Calculated properties

Crystal	Space group	System	Method	Remark	Result
wurtzite zinc monoxide	P6₃mc	pair made of a zinc vacancy defect and an oxygen vacancy defect, charge +2, spin 1, about Cs symmetry, nucleus: Zn with 4 O at 1.94 to 2.01 Å, 2.01 Å from the atom with the most spin, mean of 2 alike, the higher in isotropic coupling's size of 2 such	PBEsol on HSE06 geometries	-	quadrupole coupling eQVzz/h of ⁶⁷Zn 7.95 MHz; net spin on the atom (in its Voronoi cell) 0.020 electrons
indium gallium zinc oxide	P2/m	gold atom occupying a gallium lattice site, Ga and Zn ordered in rows, charge +1, spin 1/2, about Cs symmetry, nucleus: Zn with 4 O at 1.95 to 2.00 Å, 2.0 Å from the atom with the most spin, mean of 2 alike	r²SCAN on HSE06 geometries	the sign means little, as η is near 1	quadrupole coupling eQVzz/h of ⁶⁷Zn 9.31 MHz